At the r2SCAN+rVV10 level, Bi1 Ca2 O7 Ru2 (Cmc2_1) shows a shear modulus of 53 GPa and a Young's modulus of 145 GPa. At the the study of a defect (r2SCAN, along one configuration coordinate) level, a Zn-for-Ga substitution in Ga1 Rb1 S6 Si2 (P1) shows a width of the defect's emission band at half its height, at 300 K of 0.44 eV and a defect's Huang-Rhys factor of 15.6. At the r²SCAN level, Al2 Bi2 K1 Nb3 Sn2 Ti9 (C2/m) shows a density of 6.25 g/cm³, an energy above competing phases of 49 meV/atom, a cohesive energy of 4.56 eV/atom and a states at Fermi level of 0.83 per eV per atom. At the r²SCAN level, Bi2 Mg1 O4 (P4_2/mbc) shows an electronic permittivity of 4.59, a lowest optical vibration at Γ of 29 cm⁻¹ and a highest vibration at Γ, with the longitudinal shift of 703 cm⁻¹.